We ran DFT-PBE on the (111) surface of L12 TiPt3 (Pm-3m) (6.8 Å film) (remark: doubtful: it includes the strain energy of another functional's geometry) and found that its surface energy is 1.7 J/m2.

We ran r2SCAN+rVV10+SOC on a (010) slab of indium(I) iodide (No. 63) (12.5 Å slab) and found that its surface energy is 0.2 J/m2.

We ran SCAN on a (010) slab of W3Ge2Si4 (No. 12) (9.1 Å slab) (remark: doubtful: it includes the strain energy of another functional's geometry) and found that its surface energy is 2.3 J/m2.

When a (11-20) slab of GeSiCSn (No. 160) (5.6 Å slab) is calculated with SevenNet-0 (machine-learned potential), the surface energy is 0.7 J/m2.

We ran DFT-r2SCAN on a (11-20) slab of ordered Cd0.5Hg0.5Te (No. 156) (9.2 Å slab) (remark: doubtful: it includes the strain energy of another functional's geometry) and found that its surface energy is 0.2 J/m2.

When a (111) slab of antifluorite potassium sulfide (4.3 Å slab) is calculated with PW91 (remark: doubtful: it includes the strain energy of another functional's geometry), the surface energy is 0.2 J/m2.

When a (010) slab of beta-gold monoselenide (5.6 Å slab) is calculated with DFT-r2SCAN (remark: doubtful: it includes the strain energy of another functional's geometry), the surface energy is 0.8 J/m2.

We ran DFT-r2SCAN on the (10-10) surface of wurtzite InSb (P63mc) (11.9 Å film) and found that its surface energy is 0.4 J/m2.